Computed values

When Mg2Al5 [C2/m] (on the lattice of In2Al5) is calculated with PBEsol, the electronic density of states near the Fermi level (within about 0.2 eV) is 0.443 states/eV per atom.